At the HSE03 level, a sheet of ScSbSeTe2 (R3m) (2 layers) shows a calculated smallest direct gap of 0.757 eV.

At the r²SCAN level, the K<sub>4</sub>HgP<sub>2</sub> (11-20) surface (R-3m, rhombohedral) (5.6-Å-thick slab) shows a calculated smallest direct gap of 0.829 eV.